1. Ni2Al2O5 in P-1: r2SCAN+U calculated density 4.92 g/cm3, formation energy with respect to competing phases 27 meV/atom
2. SrW4Ge in No. 187: r2SCAN calculated density 12.71 g/cm3, formation energy with respect to competing phases 872 meV/atom, cohesive energy 5.63 eV atom⁻¹, density of states at the Fermi level 0.91 per eV per atom
3. Cu2WTcO6 in No. 148: r2SCAN+U calculated density 7.88 g/cm3
4. Al2SiN3 in Pmn21: r2SCAN calculated density 3.09 g/cm3, cohesive energy 5.71 eV atom⁻¹
5. ordered Sr0.5Ca3.5V3O7 in No. 148: r2SCAN+U calculated density 4.38 g/cm3, formation energy with respect to competing phases 66 meV/atom
6. WFe2CoP2 in Pmn21: r2SCAN calculated density 9.89 g/cm3, formation energy with respect to competing phases 30 meV/atom, cohesive energy 5.14 eV atom⁻¹, density of states at the Fermi level 0.38 per eV per atom
7. GaMoSbSe5 in No. 147: r2SCAN+rVV10 calculated density 5.81 g/cm3, formation energy with respect to competing phases 46 meV/atom, cohesive energy 3.71 eV atom⁻¹
8. Hf6V2Ge in No. 140: r2SCAN calculated density 11.53 g/cm3, formation energy with respect to competing phases 147 meV/atom, cohesive energy 5.80 eV atom⁻¹, density of states at the Fermi level 1.12 per eV per atom
9. MgHg2As2 in No. 137: r2SCAN+rVV10 calculated density 7.40 g/cm3, cohesive energy 2.00 eV atom⁻¹, density of states at the Fermi level 0.01 per eV per atom
10. Au2ZrTiO5 in No. 1: r2SCAN+U calculated density 8.17 g/cm3, formation energy with respect to competing phases 71 meV/atom, density of states at the Fermi level 0.09 per eV per atom
11. CoNi2Zn2P2S2 in P3m1: r2SCAN+rVV10 calculated density 5.11 g/cm3, formation energy with respect to competing phases 152 meV/atom, cohesive energy 4.07 eV atom⁻¹, density of states at the Fermi level 0.35 per eV per atom
12. SrRu2O4 in No. 141: r2SCAN calculated density 6.80 g/cm3, formation energy with respect to competing phases 184 meV/atom, cohesive energy 5.22 eV atom⁻¹, density of states at the Fermi level 0.34 per eV per atom
13. Ba3O2(O2) in No. 12: r2SCAN calculated density 5.84 g/cm3, cohesive energy 4.95 eV atom⁻¹
14. LiFe3O2Cl6 in P-3m1: r2SCAN+U+rVV10 calculated density 3.11 g/cm3, formation energy with respect to competing phases 141 meV/atom
15. LiCaFeN2 in P21/c: r2SCAN calculated density 3.79 g/cm3, cohesive energy 4.33 eV atom⁻¹
16. La2TiO5 in No. 12: r2SCAN calculated density 5.61 g/cm3, cohesive energy 6.98 eV atom⁻¹ [experimental value: La2TiO5 (Pnma): density = 5500 kg/m³]
17. LiZr2S3 in P63/mmc: r2SCAN calculated density 4.48 g/cm3, formation energy with respect to competing phases 68 meV/atom, cohesive energy 5.36 eV atom⁻¹, density of states at the Fermi level 0.40 per eV per atom
18. CuGaO3 in No. 73: r2SCAN calculated density 6.05 g/cm3, formation energy with respect to competing phases 94 meV/atom, cohesive energy 4.31 eV atom⁻¹, density of states at the Fermi level 0.18 per eV per atom
19. Nb5MoBiSb in No. 25: r2SCAN calculated density 10.05 g/cm3, formation energy with respect to competing phases 78 meV/atom, cohesive energy 5.48 eV atom⁻¹, density of states at the Fermi level 0.39 per eV per atom
20. Y2PtAs2 in No. 72: r2SCAN calculated density 7.63 g/cm3, formation energy with respect to competing phases 176 meV/atom, cohesive energy 5.31 eV atom⁻¹, density of states at the Fermi level 0.07 per eV per atom
21. Mn2Te2Se in No. 15: r2SCAN+rVV10 calculated density 5.60 g/cm3, formation energy with respect to competing phases 121 meV/atom, cohesive energy 3.42 eV atom⁻¹
22. In4WO5 in No. 4: r2SCAN calculated density 7.44 g/cm3, formation energy with respect to competing phases 45 meV/atom, cohesive energy 4.69 eV atom⁻¹, density of states at the Fermi level 0.09 per eV per atom
23. LaCo2AlO5 in No. 2: r2SCAN+U calculated density 6.35 g/cm3, formation energy with respect to competing phases 50 meV/atom
24. Fe4In2O9 in No. 165: r2SCAN calculated density 6.03 g/cm3, formation energy with respect to competing phases 74 meV/atom, cohesive energy 4.94 eV atom⁻¹